Calculated properties

We ran r2SCAN+rVV10 on CsLa2CuTeS3 (Cmcm) and found that its RMS atomic displacement (S, a axis, 298 K) is 0.099 Å, its square root of the b-axis mean-square displacement of S at 298 K is 0.105 Å and its r.m.s. amplitude of thermal vibration of S along the c-axis at T = 298 K is 0.091 Å.
We ran r2SCAN+U on K2NiF4-type SrLaCoO4 (I4mm, no. 107) and found that its r.m.s. amplitude of thermal vibration of O along the c-axis at T = 298 K is 0.078 Å and its r.m.s. amplitude of thermal vibration of O transverse to the c-axis at T = 298 K is 0.079 Å.
We ran r2SCAN meta-GGA on Hf6O (R-3, no. 148) and found that its r.m.s. amplitude of thermal vibration of Hf along the c-axis at T = 298 K is 0.062 Å, its r.m.s. amplitude of thermal vibration of Hf transverse to the c-axis at T = 298 K is 0.065 Å, its r.m.s. amplitude of thermal vibration of O along the c-axis at T = 298 K is 0.068 Å and its r.m.s. amplitude of thermal vibration of O transverse to the c-axis at T = 298 K is 0.071 Å.
When silver thioaluminate (Pna21, no. 33) is calculated with r2SCAN meta-GGA, the RMS atomic displacement (S, a axis, 298 K) is 0.117 Å, the square root of the b-axis mean-square displacement of S at 298 K is 0.109 Å and the r.m.s. amplitude of thermal vibration of S along the c-axis at T = 298 K is 0.108 Å.
When AgCuPtO4 (C2/m) is calculated with r2SCAN meta-GGA, the RMS atomic displacement (Ag, a axis, 298 K) is 0.090 Å, the square root of the b-axis mean-square displacement of Ag at 298 K is 0.093 Å, the r.m.s. amplitude of thermal vibration of Ag along the c-axis at T = 298 K is 0.096 Å, the RMS atomic displacement (Cu, a axis, 298 K) is 0.077 Å, the square root of the b-axis mean-square displacement of Cu at 298 K is 0.072 Å and the r.m.s. amplitude of thermal vibration of Cu along the c-axis at T = 298 K is 0.075 Å.
When BaSrTiO4 (I4mm, no. 107) is calculated with r2SCAN meta-GGA, the r.m.s. amplitude of thermal vibration of O along the c-axis at T = 298 K is 0.085 Å and the r.m.s. amplitude of thermal vibration of O transverse to the c-axis at T = 298 K is 0.094 Å.
We ran r2SCAN meta-GGA on PrSF (P4/nmm, no. 129) and found that its r.m.s. amplitude of thermal vibration of Pr along the c-axis at T = 298 K is 0.076 Å, its r.m.s. amplitude of thermal vibration of Pr transverse to the c-axis at T = 298 K is 0.068 Å, its r.m.s. amplitude of thermal vibration of S along the c-axis at T = 298 K is 0.081 Å, its r.m.s. amplitude of thermal vibration of S transverse to the c-axis at T = 298 K is 0.077 Å, its r.m.s. amplitude of thermal vibration of F along the c-axis at T = 298 K is 0.087 Å and its r.m.s. amplitude of thermal vibration of F transverse to the c-axis at T = 298 K is 0.093 Å.
We ran r2SCAN+rVV10 on Ag2InAlSe4 (I-4) and found that its r.m.s. amplitude of thermal vibration of Ag along the c-axis at T = 298 K is 0.200 Å, its r.m.s. amplitude of thermal vibration of Ag transverse to the c-axis at T = 298 K is 0.199 Å, its r.m.s. amplitude of thermal vibration of In along the c-axis at T = 298 K is 0.130 Å, its r.m.s. amplitude of thermal vibration of In transverse to the c-axis at T = 298 K is 0.132 Å, its r.m.s. amplitude of thermal vibration of Al along the c-axis at T = 298 K is 0.119 Å and its r.m.s. amplitude of thermal vibration of Al transverse to the c-axis at T = 298 K is 0.120 Å.
When AgNiF3 (Cmcm, no. 63) is calculated with r2SCAN+U, the RMS atomic displacement (F, a axis, 298 K) is 0.109 Å, the square root of the b-axis mean-square displacement of F at 298 K is 0.115 Å and the r.m.s. amplitude of thermal vibration of F along the c-axis at T = 298 K is 0.107 Å.
When ZnIn2GeN4 (I-42m) is calculated with r2SCAN meta-GGA, the r.m.s. amplitude of thermal vibration of N along the c-axis at T = 298 K is 0.070 Å and the r.m.s. amplitude of thermal vibration of N transverse to the c-axis at T = 298 K is 0.070 Å.
We ran r2SCAN meta-GGA on ordered Hf0.5Zr0.5GeO4 (I-4m2, no. 119) and found that its r.m.s. amplitude of thermal vibration of Hf along the c-axis at T = 298 K is 0.053 Å, its r.m.s. amplitude of thermal vibration of Hf transverse to the c-axis at T = 298 K is 0.055 Å, its r.m.s. amplitude of thermal vibration of Zr along the c-axis at T = 298 K is 0.053 Å, its r.m.s. amplitude of thermal vibration of Zr transverse to the c-axis at T = 298 K is 0.055 Å, its r.m.s. amplitude of thermal vibration of Ge along the c-axis at T = 298 K is 0.046 Å and its r.m.s. amplitude of thermal vibration of Ge transverse to the c-axis at T = 298 K is 0.060 Å.
When YCuZrS4 (Imma, no. 74) is calculated with r2SCAN meta-GGA, the RMS atomic displacement (Zr, a axis, 298 K) is 0.084 Å, the square root of the b-axis mean-square displacement of Zr at 298 K is 0.096 Å, the r.m.s. amplitude of thermal vibration of Zr along the c-axis at T = 298 K is 0.084 Å, the RMS atomic displacement (S, a axis, 298 K) is 0.087 Å, the square root of the b-axis mean-square displacement of S at 298 K is 0.092 Å and the r.m.s. amplitude of thermal vibration of S along the c-axis at T = 298 K is 0.089 Å.
We ran r2SCAN meta-GGA on Y2Ni2Ga (Immm, no. 71) and found that its RMS atomic displacement (Y, a axis, 298 K) is 0.093 Å, its square root of the b-axis mean-square displacement of Y at 298 K is 0.088 Å, its r.m.s. amplitude of thermal vibration of Y along the c-axis at T = 298 K is 0.094 Å, its RMS atomic displacement (Ni, a axis, 298 K) is 0.088 Å, its square root of the b-axis mean-square displacement of Ni at 298 K is 0.104 Å and its r.m.s. amplitude of thermal vibration of Ni along the c-axis at T = 298 K is 0.098 Å.
We ran r2SCAN meta-GGA on Na2C3O2 (C2/c, no. 15) and found that its RMS atomic displacement (Na, a axis, 298 K) is 0.154 Å, its square root of the b-axis mean-square displacement of Na at 298 K is 0.127 Å, its r.m.s. amplitude of thermal vibration of Na along the c-axis at T = 298 K is 0.144 Å, its RMS atomic displacement (C, a axis, 298 K) is 0.144 Å, its square root of the b-axis mean-square displacement of C at 298 K is 0.102 Å and its r.m.s. amplitude of thermal vibration of C along the c-axis at T = 298 K is 0.136 Å.
When CrPSe2S2 (C2/m, no. 12) is calculated with r2SCAN+rVV10, the RMS atomic displacement (Se, a axis, 298 K) is 0.090 Å, the square root of the b-axis mean-square displacement of Se at 298 K is 0.095 Å, the r.m.s. amplitude of thermal vibration of Se along the c-axis at T = 298 K is 0.110 Å, the RMS atomic displacement (S, a axis, 298 K) is 0.110 Å, the square root of the b-axis mean-square displacement of S at 298 K is 0.112 Å and the r.m.s. amplitude of thermal vibration of S along the c-axis at T = 298 K is 0.124 Å.
We ran r2SCAN meta-GGA on InAl2CrS6 (C2/c, no. 15) and found that its RMS atomic displacement (In, a axis, 298 K) is 0.102 Å, its square root of the b-axis mean-square displacement of In at 298 K is 0.092 Å, its r.m.s. amplitude of thermal vibration of In along the c-axis at T = 298 K is 0.088 Å, its RMS atomic displacement (Al, a axis, 298 K) is 0.085 Å, its square root of the b-axis mean-square displacement of Al at 298 K is 0.088 Å and its r.m.s. amplitude of thermal vibration of Al along the c-axis at T = 298 K is 0.087 Å.